Computed values

With r²SCAN, we obtain for a sheet of HfSn₂SiO₆ in R3, No. 146 (4-layer stack) (remark: doubtful) an E_vac − E_VBM of 4.64 eV.